Relaxed structures from a DFT study of a Ge dangling bond (backed by two O and one Ge) near the interface of GeO2 on Ge(001) (model 2)

They can include metastable forms and reference structures, such as a clean host or a free molecule. Learned potentials proposed many of the starting structures, and made any amorphous part.

A reaction's end (FGe124H5O64), relaxed in r2SCAN:
194
Lattice="11.3532 0 0 0 11.3532 0 -0.3471 0.6245 28.2975" pbc="T T T"
O 11.113 2.519 0.066
Ge 4.576 4.317 0.102
O 6.19 8.17 0.106
Ge 7.639 1.668 0.172
O 0.697 8.419 0.185
O 3.938 9.752 0.347
O 9.868 10.173 0.874
O 9.537 4.496 1.03
Ge 5.198 8.953 1.334
Ge 2.905 5.699 1.41
Ge 5.863 2.825 1.546
Ge 11.075 9.022 1.542
Ge 8.395 5.718 1.641
Ge 8.708 11.343 1.619
Ge 2.237 0.751 1.749
Ge 0.374 2.442 1.74
Ge 1.369 4.413 2.835
Ge 4.12 7.275 2.843
Ge 9.81 7.314 2.842
Ge 6.905 10.148 2.801
Ge 4.188 1.639 2.947
Ge 1.288 10.228 3.011
Ge 9.918 1.505 3.113
Ge 6.968 4.383 3.073
Ge 11.257 5.857 4.233
Ge 5.573 0.175 4.336
Ge 2.717 8.692 4.298
Ge 8.32 8.683 4.258
Ge 8.456 2.993 4.413
Ge 2.801 3.105 4.364
Ge 5.543 5.905 4.357
Ge 11.259 0.134 4.569
Ge 1.288 7.271 5.723
Ge 4.161 10.092 5.747
Ge 1.388 1.639 5.799
Ge 6.984 1.588 5.786
Ge 9.889 4.449 5.754
Ge 4.148 4.501 5.817
Ge 7 7.282 5.769
Ge 9.738 10.053 5.793
Ge 2.77 0.184 7.183
Ge 8.386 0.163 7.21
Ge -0.056 3.04 7.2
Ge 5.577 3.043 7.186
Ge 2.704 5.892 7.203
Ge 8.437 5.852 7.16
Ge 5.577 8.695 7.188
Ge 11.202 8.655 7.172
Ge 4.164 1.614 8.611
Ge 9.844 1.597 8.589
Ge 1.322 4.453 8.649
Ge 7.008 4.452 8.595
Ge 9.828 7.242 8.628
Ge 4.154 7.284 8.613
Ge 1.293 10.121 8.552
Ge 6.979 10.117 8.634
Ge 8.427 3.028 9.993
Ge 5.576 5.849 10.033
Ge 2.716 8.723 9.971
Ge 8.394 8.665 10.023
Ge -0.089 11.536 10.022
Ge 5.579 11.57 10.027
Ge 2.748 3.025 10.053
Ge -0.107 5.847 10.065
Ge 6.993 1.657 11.432
Ge 1.345 7.298 11.416
Ge 4.128 10.142 11.382
Ge 9.835 10.078 11.412
Ge 1.322 1.607 11.477
Ge 4.175 4.433 11.494
Ge 9.814 4.414 11.462
Ge 6.968 7.275 11.477
Ge -0.082 8.669 12.841
Ge 5.49 8.724 12.82
Ge 8.377 11.509 12.752
Ge -0.109 3.027 12.899
Ge 8.39 5.827 12.882
Ge 2.76 5.911 12.86
Ge 2.789 11.542 12.86
Ge 5.605 3.038 12.951
Ge 9.772 1.512 14.189
Ge 1.385 10.071 14.222
Ge 6.916 10.167 14.175
Ge 4.217 1.544 14.35
Ge 1.331 4.522 14.268
Ge 9.899 7.195 14.255
Ge 4.122 7.344 14.346
Ge 6.999 4.478 14.428
Ge 8.258 8.573 15.393
Ge -0.033 11.522 15.513
Ge 8.401 2.899 15.648
Ge 2.798 3.1 15.569
Ge -0.103 5.843 15.819
Ge 5.85 6.297 15.774
Ge 2.681 8.707 15.815
Ge 5.623 11.448 15.84
O 7.11 7.47 16.17
H 3.643 3.961 16.516
Ge 1.218 1.78 16.803
O 8.825 9.435 16.815
Ge 10.124 3.97 16.971
Ge 7.048 1.596 17.187
Ge 10.383 10.117 17.247
Ge 1.05 7.486 17.284
Ge 4.046 10.12 17.285
O 5.22 6.194 17.442
O 0.06 2.903 17.588
O -0.01 8.774 17.897
O 5.906 2.722 18.028
Ge 2.602 0.555 18.385
O 9.209 4.214 18.467
O 4.558 8.916 18.52
O 9.979 11.256 18.523
O 1.676 6.662 18.736
Ge 5.281 7.339 18.783
Ge 8.333 0.437 18.913
O 7.314 10.342 18.956
O 3.347 1.999 19.149
Ge 5.011 2.386 19.495
O 1.563 11.036 19.511
O 6.793 7.695 19.609
O 4.381 6.385 19.96
Ge 9.806 4.298 20.095
O 5.661 0.897 20.152
O 10.748 5.766 20.221
Ge 1.147 5.924 20.235
H 8.469 1.135 20.262
Ge 7.276 9.234 20.287
O 1.81 4.285 20.427
O 10.736 2.899 20.672
O 5.185 3.638 20.678
O 8.343 4.092 21.004
O 8.852 9.037 20.985
Ge 5.015 5.297 21.171
Ge 1.062 11.273 21.164
Ge 0.974 3.102 21.432
O 10.706 11.064 21.393
O 1.647 1.516 21.615
O 1.536 6.879 21.643
O 6.322 9.956 21.59
Ge 5.708 11.578 21.763
O 6.478 5.893 21.904
H 9.832 2.3 22.015
O 1.781 9.95 22.022
Ge 9.723 9.901 22.244
O 3.965 8.27 22.311
Ge 7.827 4.927 22.444
O 3.812 5.348 22.436
O 4.155 11.308 22.504
O 6.478 1.447 22.712
Ge 2.957 6.847 22.66
Ge 3.318 9.822 22.806
F 9.537 2.184 22.905
O 9.215 5.869 22.913
O 0.723 3.777 23.014
O 10.414 8.559 23.116
O 8.69 10.832 23.3
O 7.319 3.943 23.776
Ge 9.368 7.346 23.828
O 7.718 7.938 23.996
Ge 6.723 2.364 24.17
O 0.608 11.088 24.187
O 2.626 6.953 24.376
H 1.309 10.435 24.354
O 3.002 9.745 24.547
Ge 0.962 3.306 24.68
O 2.58 2.652 24.8
Ge 8.461 11.218 24.986
O 7.855 1.496 25.171
O 5.352 2.743 25.175
O 10.27 7.068 25.277
O 5.12 8.122 25.345
O -0.113 2.151 25.433
Ge 3.369 8.211 25.355
Ge 6.832 8.491 25.406
O 0.753 4.815 25.503
O 7.153 10.204 25.598
Ge 0.117 11.789 25.704
Ge 3.834 2.705 26.002
O 9.863 11.139 26.039
Ge 10.785 5.698 26.203
O 9.371 4.711 26.529
O 7.535 7.55 26.702
O 2.532 8.161 26.871
O 1.281 11.348 26.943
O 3.865 1.276 27.024
O 3.516 4.112 27.002
H 6.624 1.797 27.203
O 5.341 6.092 27.643
O 0.119 6.412 27.634
Ge 2.658 11.763 27.983
Ge 9.164 3.867 28.058
Ge 6.605 7.219 28.15
Ge 1.324 7.624 28.061

A reaction's end (FGe124H5O64), relaxed in r2SCAN:
194
Lattice="11.3532 0 0 0 11.3532 0 -0.3471 0.6245 28.2975" pbc="T T T"
O 11.106 2.514 0.047
Ge 4.565 4.315 0.082
O 6.224 8.176 0.115
Ge 7.63 1.67 0.157
O 0.675 8.412 0.181
O 3.984 9.785 0.301
O 9.85 10.169 0.864
O 9.533 4.484 1.029
Ge 5.2 8.959 1.317
Ge 2.887 5.681 1.411
Ge 5.852 2.825 1.532
Ge 11.057 9.022 1.536
Ge 8.392 5.708 1.634
Ge 8.693 11.342 1.607
Ge 2.241 0.747 1.72
Ge 0.367 2.432 1.721
Ge 1.356 4.397 2.833
Ge 4.109 7.273 2.822
Ge 9.8 7.308 2.835
Ge 6.895 10.145 2.796
Ge 4.18 1.635 2.936
Ge 1.283 10.228 2.99
Ge 9.91 1.501 3.099
Ge 6.958 4.378 3.063
Ge 11.246 5.849 4.224
Ge 8.308 8.677 4.249
Ge 5.561 0.171 4.327
Ge 5.531 5.903 4.343
Ge 2.706 8.686 4.282
Ge 8.445 2.986 4.404
Ge 2.79 3.093 4.357
Ge 11.252 0.129 4.553
Ge 9.878 4.444 5.745
Ge 1.277 7.263 5.71
Ge 4.148 10.085 5.735
Ge 1.376 1.631 5.792
Ge 6.972 1.58 5.777
Ge 4.136 4.494 5.805
Ge 6.988 7.276 5.76
Ge 9.729 10.046 5.779
Ge 2.756 0.175 7.174
Ge -0.069 3.033 7.191
Ge 5.563 3.035 7.176
Ge 8.426 5.847 7.151
Ge 2.691 5.883 7.192
Ge 11.187 8.644 7.159
Ge 5.563 8.687 7.178
Ge 8.372 11.505 7.198
Ge 1.275 10.111 8.537
Ge 4.15 1.605 8.605
Ge 9.827 1.59 8.574
Ge 1.309 4.445 8.642
Ge 6.999 4.442 8.581
Ge 9.815 7.235 8.626
Ge 4.142 7.273 8.599
Ge 6.965 10.106 8.628
Ge 8.411 3.017 9.983
Ge 5.568 5.837 10.015
Ge 2.697 8.711 9.95
Ge 8.379 8.656 10.026
Ge -0.112 11.526 10.003
Ge 5.564 11.559 10.023
Ge 2.733 3.014 10.05
Ge -0.123 5.835 10.062
Ge 6.981 1.647 11.428
Ge 1.334 7.293 11.403
Ge 4.105 10.125 11.365
Ge 9.816 10.084 11.409
Ge 1.292 1.592 11.462
Ge 4.176 4.421 11.48
Ge 9.795 4.397 11.458
Ge 6.951 7.254 11.474
Ge 2.768 5.908 12.831
Ge -0.099 8.668 12.823
Ge 5.461 8.703 12.804
Ge 2.753 11.52 12.836
Ge 8.359 11.511 12.766
Ge -0.137 3.002 12.898
Ge 8.368 5.799 12.886
Ge 5.596 3.025 12.952
Ge 9.74 1.509 14.231
Ge 1.339 4.51 14.209
Ge 9.883 7.192 14.226
Ge 1.365 10.054 14.222
Ge 6.88 10.147 14.155
Ge 4.177 1.522 14.317
Ge 4.114 7.326 14.353
Ge 6.985 4.45 14.457
Ge 8.23 8.557 15.365
Ge 2.789 3.1 15.535
Ge -0.039 11.515 15.523
Ge 8.394 2.902 15.735
Ge -0.075 5.841 15.735
Ge 5.845 6.282 15.794
Ge 2.661 8.684 15.813
Ge 5.535 11.396 15.81
O 7.109 7.456 16.184
H 3.651 3.953 16.473
O 8.815 9.502 16.726
Ge 1.207 1.794 16.771
Ge 10.156 4.053 16.959
Ge 6.952 1.534 17.152
Ge 10.397 10.076 17.248
Ge 1.051 7.435 17.272
Ge 4.008 10.065 17.327
O 0.048 2.918 17.548
O 5.225 6.143 17.462
O -0.057 8.691 17.873
O 5.973 2.662 18.154
Ge 2.574 0.561 18.363
O 9.453 4.694 18.438
O 4.48 8.818 18.537
O 9.874 11.103 18.582
O 1.693 6.626 18.719
Ge 8.166 11.504 18.749
Ge 5.238 7.261 18.828
H 8.879 2.418 18.942
O 7.136 10.09 18.853
O 3.31 2.065 19.015
H 9.553 2.108 19.009
Ge 4.951 2.325 19.543
O 1.489 11.111 19.491
O 6.721 7.579 19.723
O 4.336 6.283 19.987
Ge 9.939 4.433 20.096
O 5.354 0.753 20.196
Ge 1.261 5.983 20.301
Ge 7.224 9.148 20.317
F 8.13 0.652 20.435
O 10.898 3.005 20.471
O 10.874 5.865 20.465
O 1.957 4.367 20.553
O 5.142 3.552 20.749
O 8.446 4.149 20.937
O 8.845 9.066 20.939
Ge 4.987 5.219 21.217
Ge 1.126 11.317 21.188
Ge 1.008 3.144 21.414
O 10.787 11.057 21.425
O 1.719 1.567 21.61
O 1.7 7.018 21.633
O 6.314 9.918 21.61
Ge 5.777 11.568 21.803
O 6.466 5.797 21.931
O 1.994 10.04 21.97
Ge 9.704 9.945 22.2
Ge 7.884 4.908 22.399
O 3.851 5.352 22.536
O 4.084 8.299 22.457
O 6.559 1.535 22.608
Ge 3.049 6.885 22.73
O 4.388 11.299 22.838
O 9.218 5.912 22.887
Ge 3.429 9.864 22.918
O 0.584 3.724 23.006
O 10.376 8.614 23.11
O 8.719 10.924 23.272
O 7.546 3.862 23.743
Ge 9.356 7.377 23.809
O 7.699 7.954 23.986
Ge 6.749 2.368 24.125
O 0.642 11.08 24.171
O 2.646 6.943 24.434
H 1.324 10.409 24.357
O 2.949 9.732 24.62
Ge 0.943 3.309 24.66
O 2.574 2.686 24.754
Ge 8.47 11.207 24.978
O 5.356 2.819 25.076
O 7.84 1.478 25.155
O 10.263 7.082 25.256
O -0.13 2.133 25.388
Ge 3.363 8.209 25.418
O 5.114 8.153 25.404
Ge 6.83 8.488 25.412
O 0.734 4.81 25.496
O 7.172 10.197 25.599
Ge 0.131 11.777 25.681
Ge 3.849 2.732 25.936
O 9.878 11.125 26.022
Ge 10.764 5.707 26.181
O 9.354 4.718 26.518
O 7.541 7.536 26.696
O 2.547 8.139 26.942
O 1.285 11.363 26.938
O 3.878 1.295 26.951
O 3.534 4.123 26.96
H 6.617 1.801 27.185
O 5.328 6.106 27.647
O 0.09 6.408 27.622
Ge 2.687 11.787 27.941
Ge 9.158 3.867 28.044
Ge 6.61 7.215 28.145
Ge 1.293 7.606 28.081

A reaction's end (FGe124H5O64), relaxed in r2SCAN:
194
Lattice="11.3532 0 0 0 11.3532 0 -0.3471 0.6245 28.2975" pbc="T T T"
O 11.097 2.511 0.05
Ge 4.555 4.326 0.086
O 6.19 8.176 0.109
Ge 7.62 1.669 0.164
O 0.625 8.379 0.154
O 3.968 9.789 0.303
O 9.835 10.161 0.863
O 9.528 4.502 1.008
Ge 5.184 8.964 1.324
Ge 2.884 5.69 1.421
Ge 5.838 2.825 1.532
Ge 11.043 9.011 1.528
Ge 8.382 5.71 1.639
Ge 8.684 11.338 1.611
Ge 2.228 0.75 1.738
Ge 0.357 2.434 1.726
Ge 1.348 4.399 2.836
Ge 4.103 7.277 2.833
Ge 9.79 7.307 2.842
Ge 6.886 10.144 2.799
Ge 4.172 1.636 2.944
Ge 1.271 10.217 2.986
Ge 9.9 1.498 3.101
Ge 6.949 4.374 3.063
Ge 11.237 5.847 4.229
Ge 5.553 0.168 4.332
Ge 5.524 5.899 4.346
Ge 2.694 8.685 4.289
Ge 8.298 8.675 4.254
Ge 8.434 2.981 4.406
Ge 2.78 3.094 4.363
Ge 11.242 0.12 4.55
Ge 9.867 4.439 5.747
Ge 1.268 7.261 5.716
Ge 4.139 10.083 5.739
Ge 1.366 1.623 5.79
Ge 6.964 1.576 5.781
Ge 4.128 4.492 5.809
Ge 6.979 7.271 5.764
Ge 9.721 10.043 5.782
Ge 2.746 0.17 7.177
Ge -0.08 3.025 7.189
Ge 5.553 3.029 7.178
Ge 8.415 5.841 7.154
Ge 2.682 5.88 7.196
Ge 11.178 8.641 7.164
Ge 5.553 8.682 7.18
Ge 8.366 11.502 7.202
Ge 1.27 10.105 8.544
Ge 4.137 1.6 8.607
Ge 9.822 1.583 8.58
Ge 1.298 4.437 8.639
Ge 6.987 4.434 8.583
Ge 9.805 7.231 8.626
Ge 4.134 7.268 8.605
Ge 6.956 10.103 8.626
Ge 8.402 3.01 9.985
Ge 5.554 5.826 10.02
Ge 2.692 8.703 9.96
Ge 8.368 8.653 10.022
Ge -0.113 11.52 10.011
Ge 5.553 11.552 10.02
Ge 2.718 3.009 10.052
Ge 11.22 5.827 10.058
Ge 6.967 1.64 11.423
Ge 1.325 7.276 11.404
Ge 4.102 10.119 11.372
Ge 9.811 10.074 11.406
Ge 1.289 1.589 11.475
Ge 4.154 4.415 11.486
Ge 9.786 4.394 11.458
Ge 6.945 7.245 11.465
Ge -0.106 8.651 12.819
Ge 5.459 8.683 12.801
Ge 2.764 11.523 12.848
Ge 8.35 11.503 12.753
Ge -0.15 3.002 12.903
Ge 5.58 3.018 12.945
Ge 8.364 5.803 12.882
Ge 2.74 5.889 12.851
Ge 6.895 10.117 14.137
Ge 9.714 1.514 14.22
Ge 9.888 7.176 14.237
Ge 1.355 10.05 14.202
Ge 4.201 1.51 14.339
Ge 1.316 4.49 14.25
Ge 6.963 4.46 14.432
Ge 4.092 7.322 14.351
Ge 8.24 8.541 15.372
Ge -0.078 11.487 15.487
Ge 2.777 3.063 15.555
Ge 8.335 2.9 15.709
Ge -0.101 5.832 15.79
Ge 5.82 6.277 15.787
Ge 2.651 8.696 15.805
Ge 5.603 11.378 15.793
O 7.095 7.442 16.154
H 3.598 3.938 16.507
Ge 1.175 1.744 16.761
O 8.796 9.402 16.798
Ge 10.101 4.003 16.962
Ge 6.942 1.54 17.177
Ge 10.353 10.084 17.233
Ge 1.041 7.465 17.287
Ge 4.016 10.102 17.277
O 0.022 2.891 17.507
O 5.239 6.172 17.478
O 5.522 2.466 17.822
O -0.042 8.74 17.892
Ge 2.532 0.52 18.364
O 9.37 4.429 18.524
O 4.514 8.888 18.512
O 9.926 11.241 18.483
O 1.71 6.644 18.728
Ge 5.267 7.335 18.807
O 7.26 10.309 18.931
Ge 8.279 11.759 18.901
O 3.199 1.943 19.199
Ge 4.892 2.328 19.457
O 1.502 10.998 19.498
F 7.192 3.045 19.587
O 6.751 7.713 19.676
O 4.37 6.375 19.992
Ge 10.091 4.278 20.092
O 5.505 0.834 20.152
H 8.468 0.997 20.292
H 7.78 3.382 20.318
Ge 1.326 5.954 20.296
Ge 7.258 9.261 20.308
O 11.064 2.855 20.366
O 10.933 5.763 20.424
O 2.038 4.349 20.569
O 4.854 3.553 20.689
O 8.853 9.098 20.989
Ge 5.008 5.215 21.135
O 8.725 3.933 21.176
Ge 1.129 11.271 21.176
Ge 1.128 3.063 21.382
O 10.778 11.074 21.427
O 6.634 5.656 21.6
O 1.752 6.973 21.642
O 6.367 10.027 21.632
O 1.782 1.479 21.665
Ge 5.723 11.64 21.788
O 1.927 9.987 22.026
Ge 9.729 9.958 22.244
Ge 7.944 4.899 22.439
O 4.116 8.362 22.446
O 6.54 1.592 22.609
O 4.037 5.442 22.567
Ge 3.125 6.917 22.717
O 4.303 11.366 22.764
O 0.588 3.657 22.938
O 9.237 5.949 22.899
Ge 3.403 9.894 22.92
O 10.387 8.628 23.161
O 8.75 10.973 23.288
O 7.447 3.946 23.792
Ge 9.349 7.403 23.85
O 7.685 7.962 24
Ge 6.712 2.404 24.145
O 0.599 11.057 24.204
O 2.676 6.978 24.409
H 1.299 10.404 24.385
Ge 0.925 3.303 24.613
O 2.976 9.773 24.635
O 2.564 2.705 24.74
Ge 8.46 11.247 24.989
O 7.834 1.523 25.145
O 5.327 2.818 25.107
O 10.224 7.099 25.31
O -0.137 2.143 25.38
O 0.692 4.838 25.377
Ge 3.366 8.235 25.421
O 5.116 8.165 25.411
Ge 6.825 8.515 25.43
O 7.155 10.23 25.585
Ge 0.111 11.789 25.705
Ge 3.81 2.747 25.952
O 9.847 11.169 26.057
Ge 10.763 5.695 26.175
O 9.359 4.696 26.508
O 7.538 7.568 26.713
O 2.529 8.154 26.93
O 3.844 1.306 26.957
O 3.496 4.141 26.969
O 1.26 11.375 26.962
H 6.608 1.802 27.19
O 5.33 6.099 27.639
O 0.148 6.345 27.608
Ge 9.15 3.865 28.045
Ge 2.668 11.796 27.962
Ge 1.29 7.6 28.079
Ge 6.597 7.222 28.154

A reaction's end (FGe124H5O64), relaxed in r2SCAN:
194
Lattice="11.3532 0 0 0 11.3532 0 -0.3471 0.6245 28.2975" pbc="T T T"
O 11.105 2.516 0.054
Ge 4.559 4.317 0.096
O 6.198 8.171 0.107
Ge 7.631 1.67 0.164
O 0.673 8.404 0.175
O 3.953 9.768 0.32
O 9.854 10.169 0.867
O 9.531 4.494 1.023
Ge 5.191 8.956 1.322
Ge 2.889 5.69 1.418
Ge 5.852 2.825 1.538
Ge 11.062 9.019 1.534
Ge 8.388 5.714 1.634
Ge 8.696 11.342 1.611
Ge 2.236 0.75 1.737
Ge 0.366 2.437 1.728
Ge 1.356 4.403 2.838
Ge 4.11 7.275 2.833
Ge 9.8 7.311 2.837
Ge 6.895 10.146 2.796
Ge 4.18 1.638 2.943
Ge 1.281 10.226 2.997
Ge 9.91 1.502 3.104
Ge 6.959 4.381 3.066
Ge 11.246 5.854 4.23
Ge 5.564 0.173 4.331
Ge 5.534 5.905 4.349
Ge 2.707 8.691 4.29
Ge 8.31 8.681 4.252
Ge 8.447 2.989 4.406
Ge 2.792 3.099 4.363
Ge 11.252 0.13 4.557
Ge 9.878 4.446 5.749
Ge 1.279 7.269 5.716
Ge 4.151 10.09 5.74
Ge 1.378 1.633 5.794
Ge 6.975 1.586 5.781
Ge 4.139 4.499 5.811
Ge 6.99 7.28 5.764
Ge 9.731 10.051 5.785
Ge 2.76 0.18 7.179
Ge 8.377 0.16 7.203
Ge -0.066 3.036 7.193
Ge 5.568 3.042 7.181
Ge 2.695 5.89 7.197
Ge 8.427 5.85 7.155
Ge 5.566 8.692 7.182
Ge 11.192 8.652 7.166
Ge 1.283 10.117 8.547
Ge 4.153 1.612 8.606
Ge 9.834 1.595 8.582
Ge 1.312 4.45 8.642
Ge 6.998 4.451 8.59
Ge 9.819 7.239 8.624
Ge 4.145 7.281 8.607
Ge 6.969 10.115 8.627
Ge 2.737 3.022 10.049
Ge 8.418 3.027 9.988
Ge 5.566 5.848 10.029
Ge 2.707 8.719 9.965
Ge 8.385 8.663 10.018
Ge -0.101 11.533 10.015
Ge 5.569 11.567 10.021
Ge -0.116 5.842 10.06
Ge 6.984 1.656 11.425
Ge 1.338 7.294 11.409
Ge 4.119 10.137 11.376
Ge 9.825 10.078 11.408
Ge 1.308 1.603 11.471
Ge 4.165 4.431 11.488
Ge 9.804 4.41 11.461
Ge 6.959 7.275 11.474
Ge 8.363 11.509 12.748
Ge -0.091 8.665 12.832
Ge 5.48 8.722 12.82
Ge -0.122 3.02 12.9
Ge 5.596 3.037 12.943
Ge 8.382 5.827 12.88
Ge 2.754 5.911 12.855
Ge 2.773 11.534 12.85
Ge 9.754 1.505 14.194
Ge 1.377 10.058 14.217
Ge 6.904 10.167 14.174
Ge 4.201 1.54 14.332
Ge 1.322 4.522 14.258
Ge 9.893 7.196 14.252
Ge 6.981 4.483 14.422
Ge 4.116 7.342 14.35
Ge 8.252 8.575 15.389
Ge -0.039 11.512 15.505
Ge 8.396 2.922 15.646
Ge 2.793 3.1 15.551
Ge -0.103 5.843 15.811
Ge 5.845 6.302 15.786
Ge 2.675 8.702 15.819
Ge 5.587 11.437 15.833
O 7.11 7.473 16.175
H 3.642 3.953 16.502
Ge 1.212 1.776 16.772
O 8.831 9.456 16.799
Ge 10.115 3.987 16.971
Ge 6.999 1.626 17.146
Ge 10.408 10.094 17.25
Ge 1.063 7.46 17.294
Ge 4.029 10.11 17.309
O 0.047 2.896 17.537
O 5.225 6.187 17.455
O -0.011 8.743 17.902
O 5.935 2.715 18.096
Ge 2.584 0.569 18.372
O 9.226 4.252 18.471
O 4.525 8.887 18.529
O 9.955 11.195 18.553
O 1.695 6.641 18.74
Ge 5.272 7.322 18.806
Ge 8.281 11.688 18.765
O 7.22 10.299 18.912
O 3.315 2.066 19.043
Ge 4.966 2.367 19.519
O 1.537 11.078 19.504
O 6.777 7.686 19.643
O 4.381 6.357 19.98
Ge 9.873 4.241 20.091
O 5.435 0.816 20.178
O 10.796 5.73 20.255
Ge 1.189 5.914 20.261
Ge 7.259 9.238 20.291
F 8.317 1.031 20.359
O 10.883 2.862 20.478
O 1.91 4.311 20.506
O 5.16 3.603 20.712
O 8.863 9.096 20.937
O 8.435 4.041 21.037
Ge 5.02 5.269 21.192
Ge 1.111 11.295 21.184
Ge 0.997 3.087 21.404
O 10.768 11.068 21.429
O 1.73 1.526 21.632
O 1.589 6.913 21.64
O 6.332 9.966 21.601
Ge 5.733 11.594 21.796
O 6.512 5.842 21.883
O 1.9 9.985 21.996
Ge 9.72 9.935 22.222
Ge 7.877 4.908 22.431
O 4.016 8.277 22.387
O 3.857 5.361 22.489
H 9.491 1.971 22.574
O 6.509 1.529 22.654
Ge 2.99 6.858 22.684
O 4.292 11.297 22.739
O 9.233 5.889 22.911
Ge 3.378 9.836 22.88
O 0.627 3.729 22.987
O 10.389 8.587 23.106
H 9.676 2.271 23.227
O 8.701 10.878 23.29
O 7.428 3.923 23.79
Ge 9.361 7.365 23.822
O 7.705 7.945 23.988
Ge 6.719 2.381 24.156
O 0.618 11.064 24.19
O 2.623 6.934 24.398
H 1.31 10.402 24.373
Ge 0.946 3.307 24.649
O 2.958 9.72 24.598
O 2.572 2.676 24.769
Ge 8.45 11.209 24.985
O 5.344 2.799 25.143
O 7.83 1.485 25.16
O 10.258 7.087 25.277
O -0.131 2.138 25.386
O 5.109 8.123 25.365
Ge 3.357 8.187 25.386
Ge 6.821 8.482 25.405
O 0.729 4.815 25.471
O 7.148 10.195 25.598
Ge 0.113 11.78 25.693
Ge 3.825 2.725 25.972
O 9.855 11.141 26.034
Ge 10.77 5.702 26.184
O 9.361 4.709 26.516
O 7.529 7.538 26.697
O 2.542 8.125 26.912
O 3.858 1.286 26.982
O 3.5 4.118 26.991
O 1.264 11.365 26.953
H 6.615 1.8 27.193
O 5.324 6.096 27.644
O 0.11 6.388 27.625
Ge 9.158 3.868 28.047
Ge 2.664 11.777 27.963
Ge 6.598 7.215 28.145
Ge 1.302 7.604 28.073
